DFT results

| compound | symmetry | system | functional | remark | result |
|---|---|---|---|---|---|
| orthorhombic AsNbO4 | No. 52 | - | PBE | doubtful | hole conductivity effective mass (directional harmonic mean) 3.402 m₀ |
| Cd3SeTe2 | Cm | -0.5% uniaxial strain along [001] | PBEsol | doubtful: the differences between the cells may be largely numerical noise or rounding | hole conductivity effective mass (directional harmonic mean) 0.127 m₀ |
| tetragonal MgSnO2 | No. 99 | - | PBEsol+D3 | - | hole conductivity effective mass (directional harmonic mean) 0.936 m₀ |
| Rh2O3(II)-type indium sesquioxide | - | -1% equibiaxial strain in (100) | PBE | - | hole conductivity effective mass (directional harmonic mean) 1.998 m₀; strain energy per atom 2.036 meV atom⁻¹; average of the two in-plane principal stresses (tension taken as positive) -2.338 GPa |